Computed values

Within r2SCAN, ordered Ga0.4Al0.6 (R-3m, rhombohedral) is found to have a volume of 16.6 Å³ per atom.

Within r2SCAN, HoNiP (P63/mmc, hexagonal) is found to have a volume of 16.5 Å³ per atom.